First-principles data

Q: What does r2SCAN give for ordered In0.25Al0.125Ga0.625P0.75Sb0.25 (space group Cm)?
A: The energy of mixing from InGa3P3Sb and InAl3P3Sb in the P3m1 structure is 14.18 meV/atom.